Calculated properties

SG4 run on Ir5Ni (Pm), at 4 GPa finished: density of states within about 0.2 eV of the Fermi level = 1.309 states/eV per atom